First-principles data

With harmonic transition-state theory on rev-vdW-DF2, we obtain for the reaction HCO* → CO* + H* on Si-terminated tetragonal WSi2(112) (remark: this method missed its lab check on barriers) a log10 of the forward rate constant in s⁻¹ (200 °C) of 3.2, a log10 of the forward rate constant in s⁻¹ (300 °C) of 5.2, a log10 of the forward rate constant in s⁻¹ (400 °C) of 6.7 and a log10 of the backward rate constant in s⁻¹ (300 °C, per site at unit coverages) of 4.3.
With r²SCAN, we obtain for the (Hᵢ + Sn_Si) complex in Si-I (spin-polarized, total moment 0 μB at charge state +1 and 1 μB at charge state 0, not the lowest-energy structure but a metastable one at charge state +1) (remark: one charge is never the lowest (negative U); one charge would lose its carrier to a band; such values missed their lab check) a relaxation energy (charge +1, from the geometry of charge 0) of 0.05 eV, a Huang Rhys factor (charge +1, from the geometry of charge 0) of 3.1, an effective phonon energy (charge +1, along the +1/0 configuration coordinate) of 16 meV, a relaxation energy (charge 0, from the geometry of charge +1) of 0.06 eV, a Huang Rhys factor (charge 0, from the geometry of charge +1) of 3.5 and an effective phonon energy (charge 0, along the +1/0 configuration coordinate) of 19 meV.
Calculations on the reaction Si(nPr)(OMe)3 → Si(nPr)(OMe)2* + OMe* (Si(nPr)(OMe)3 = trimethoxy(propyl)silane) on a-TiO₂ (4.1 OH/nm²) (in-plane cell area 1.46 nm²) with ωB97M-V//r2SCAN+rVV10 (remark: not checked against measurements; one patch of a glass that a learned potential made) yield a reaction energy (from the separated reactants to the adsorbed products) of -1.62 eV.
With HISS, we obtain for a regular Si-N bond near the interface of nitrided SiO2 on 4H-SiC(11-20) (0.8 Å into the 4H-SiC from interface 1, total charge 0, reaction: among the atoms of Si-N + HF, a step that breaks F-H and forms Si-F and N-H) (remark: one path at one site in one model; a more direct path may be much lower; not checked against measurements) a forward barrier of 1.62 eV and a reverse barrier of 1.19 eV.
Calculations on a wurtzite-phase AlN(0001) layer between two tungsten (110) contacts held at the same potential (6 cation planes thick, bcc W strained to fit the film, abrupt single-domain model, planes counted from the interface that the polarization points away from) with r2SCAN+rVV10 (remark: not checked against measurements) yield a mean cation Bader charge in cation plane 1 of 2.39 e, a mean cation Bader charge in cation plane 2 of 2.39 e, a mean cation Bader charge in cation plane 3 of 2.39 e, a mean cation Bader charge in cation plane 4 of 2.39 e, a mean cation Bader charge in cation plane 5 of 2.39 e and a mean cation Bader charge in cation plane 6 of 2.20 e.
Calculations on an O atom (bonded to 2 In, 1 Ga and 1 Zn; 2.85 Å from the defect) at an O vacancy holding two H (charge +2; as one H on metal and a hydroxyl; the missing O was bonded to 1 In and 3 Zn; nearest metals Zn at 1.7 Å, Zn at 2.2 Å, Zn at 2.2 Å, In at 2.5 Å and Zn at 3.0 Å) in a-In–Ga–Zn–O with cation ratio In:Ga:Zn = 2:1:3 with r²SCAN (remark: not checked against measurements; a learned potential made the glass; without the cell's charged background, about 0.2 eV higher per unit of positive charge; with the core hole its sign may differ) yield an initial-state O 1s binding-energy shift (relative to its element's mean in the defect-free film) of 0.69 eV and an initial-state O 1s binding-energy shift (relative to the same atom without the defect) of -0.09 eV.
With DLPNO-CCSD(T)/CBS//B3LYP-D4 plus ωB97M-V/SMD solvation with no outer waters, we obtain for the aqueous-phase association [MoO₂(OH)₂(H₂O)] + H₃PO₄ ⇌ [MoO₂(H₂PO₄)(OH)(H₂O)₂] (ligand, in any protonation state: phosphate) (remark: not checked against measurements, and ωB97M-V/SMD's mean absolute error on binding constants is 8.1 log units) a log10 of the equilibrium constant at 25 °C of 3.0.
Calculations on Si-substituted wurtzite GaN (cation-site fraction 6.25%) with compensating cation vacancies (cation-site fraction 2.08%) (relaxed lattice parameters and positions (zero stress), one Ga₄₄Si₃N₄₈ SQS, no configurational averaging) with PBEsol (remark: not checked against measurements) yield a static permittivity perpendicular to c (at fixed strain) of 10.24 and a static permittivity along c (at fixed strain) of 11.22.
Calculations on Ce_Zr in polar orthorhombic ZrO₂ with DD-RSH-CAM (remark: not checked against measurements) yield an emission width at 300 K (hole capture at charge -1) of 0.74 eV.
With r²SCAN, we obtain for an added chlorine atom in amorphous Ru₅₀Ta₅₀ (in one cell, at the most stable site, with nearby atoms Ta 2.41, Ta 2.45, Ru 2.48, Ta 2.53, Ta 2.57, Ta 2.66 Å away, without zero-point energy) (remark: not checked against measurements; a learned potential made the glass) a solution energy at the most stable site (per atom, from Cl2 gas) of 0.76 eV.
Experimentally, Al2La (Fd-3m) has a = 8.18 Å (C15 (Cu2Mg type), diffraction). Calculations on cubic Laves phase Al2La (space group Fd-3m) with r²SCAN yield a lattice constant a of 8.134 Å.
Calculations on an ordered monolayer of the alkyne C14H26 (R-C≡CH → RCC* + ½ H2, R = dodecyl) on unmodified cobalt (0001) (areal density 3.81 nm⁻², 1-molecule supercell) with rev-vdW-DF2 (remark: not checked against measurements; uncertain by about 0.2 μB) yield a change in the ferromagnetic slab's spin moment on coating of -1.6 μB per molecule.
With PBEsol, we obtain for the band of the N-H stretch of weakly hydrogen-bonded NH bonded to two Si (one mode per cell) at the reacting site after the step N-MoF5* + NH3 → N-MoF4(NH2)* + HF (earlier: MoF6 binds at N-H and loses F as HF; one surface proton had also moved) on β-Si₃N₄(0001) with surface densities of 6.0 nm⁻² for NH₂ and 6.0 nm⁻² for NH (1.5 nm² per periodic cell) (remark: not checked against measurements; the product may have lower forms; rough, from few k-points) an infrared intensity (per cell, summed over both in-plane directions) of 100 km/mol.
Calculations on tetragonal niobium osmium boride Nb₂OsB₂ (space group P4/mnc) (r2SCAN lattice parameters and atomic positions) with PBEsol yield a ballistic conductance per area (across the (001) plane) of 0.422 ×10¹⁵ S/m², a ballistic conductance per area (across the (100) plane) of 0.428 ×10¹⁵ S/m², a ballistic conductance per area (across the (110) plane) of 0.424 ×10¹⁵ S/m², a ballistic conductance per area (across the (101) plane) of 0.439 ×10¹⁵ S/m² and a ballistic conductance per area (across the (111) plane) of 0.436 ×10¹⁵ S/m².
With HSE06 + Boltzmann transport with a constant mean free path, we obtain for cubic Pd₃Ga₇ intermetallic (space group Im3̄m) (r2SCAN lattice parameters and atomic positions) (remark: not checked against measurements) a transverse orbital magnetoresistance Δρ/ρ (averaged over three axes, with field times mean free path at 100 T nm) of 3.4 %, a transverse orbital magnetoresistance Δρ/ρ (averaged over three axes, with field times mean free path at 1000 T nm) of 65 %, a longitudinal orbital magnetoresistance Δρ/ρ (averaged over three axes, with field times mean free path at 100 T nm) of 2.3 % and a longitudinal orbital magnetoresistance Δρ/ρ (averaged over three axes, with field times mean free path at 1000 T nm) of 36 %.
Calculations on gaseous InMeCl2⁻ (doublet, anion of: dichloro(methyl)indium) with ωB97X-D3(BJ) yield a In-C distance of 2.200 Å, a In-Cl distance (center to ligand) of 2.469 Å, a C-In-Cl angle of 105 degrees and a Cl-In-Cl angle of 105 degrees.
Calculations on one zinc atom on an unsupported 1T-phase PtSe₂ monolayer with one selenium vacancy on the upper side with RPBE on r2SCAN+rVV10 geometries (remark: the same calculation in r2SCAN+rVV10 missed its lab check) yield a binding energy (at its deepest site, against the free atom, positive if bound) of 0.64 eV, an energy relative to the free atom (at the transition state for passing through) of 0.55 eV, an energy relative to an adatom on the pristine sheet (at its deepest site) of -1.11 eV and an energy relative to an adatom on the pristine sheet (at the transition state for passing through) of 0.08 eV.
With rev-vdW-DF2//r2SCAN+rVV10, we obtain for the reaction CoCp2 → Co(C5H5)* + C5H5* (CoCp2 = bis(cyclopentadienyl)cobalt) on bare Ru(0001) slab (in-plane cell area 1.01 nm²) (remark: r2SCAN+rVV10 missed its lab check on barriers; a higher saddle may lie on the way; an unconfirmed saddle) an activation barrier (from the adsorbed state) of 0.63 eV and a transition-state energy (relative to the separated reactants) of -1.02 eV.
With r2SCAN+rVV10, we obtain for a C atom (in C4H10Al; bonded to 2 H, C and Al; C-C 1.53 Å, C-Al 1.97 Å) of reacted AlEt3 (split into C4H10Al (on O) and C2H5 (on Ga)) on a-InGaZnO₄ (6.9 OH/nm²) (surface coverage 0.86 nm⁻²) (remark: one small patch, and a learned potential made the glass; the surface is metastable, as it has a lower form; other products may be lower) a bond length C-H of 1.10 Å and a height above the adsorbate-free surface's top heavy atom of 1.5 Å.
Calculations on (cyclopentadienyl)tris(dimethylamido)hafnium adsorbed on a full inhibitor layer of iodoethane (bound by EtI → C2H5* + I*; 1.7 per nm²), less one molecule per cell, on amorphous HfO2 with 6.7 OH per nm² (1.19 nm² cell) with rev-vdW-DF2//r2SCAN+rVV10 (remark: not checked against measurements; one patch of a glass that a learned potential made) yield a molecular adsorption energy (negative if bound) of -1.13 eV.
With rev-vdW-DF2, we obtain for Ag on Pd's site beside a vacancy of Se in free-standing monolayer PdSe2 (pentagonal) (remark: such values missed their lab check) a transition level above valence band (+1/0) of -0.17 eV, a transition level below conduction band (+1/0) of 1.56 eV, a transition level relative to the vacuum level (+1/0) of -5.77 eV, a transition level above valence band (0/-1) of 0.89 eV, a transition level below conduction band (0/-1) of 0.50 eV and a transition level relative to the vacuum level (0/-1) of -4.71 eV.
Calculations on the band of the O-H stretch of hydrogen-bonded OH bonded to two Al (2 modes per cell) at the reacting site before the step O-H* + HfI4 → O-HfI3* + HI on hydroxylated (0001) surface of α-Al₂O₃ at a bridging OH coverage of 15.3 nm⁻² (1.4 nm² per periodic cell) with rev-vdW-DF2 (remark: such values missed their lab check in r2SCAN+rVV10) yield a harmonic wavenumber (intensity-weighted mean) of 3425 cm-1.
Calculations on the gas-phase reaction Mo(MeCp)(CO)2(NO) → Mo(MeCp)(CO)2 + NO with PBE0-D3(BJ) (remark: not checked against measurements; a ground state's spin is unsure) yield a bond dissociation enthalpy at 298 K of 338.0 kJ/mol and a reaction entropy at 298 K and 1 bar of 173 J/(mol K).
With optB88-vdW//rev-vdW-DF2, we obtain for the elementary step WO(C₂H₅)Cl₃* + * → WOCl₃* + C₂H₅* on W(110) (remark: the same calculation in rev-vdW-DF2 missed its lab check; a lower path, on which other bonds change too, may exist; only an estimate, as no saddle converged) an activation barrier from the adsorbed reactant of 0.98 eV.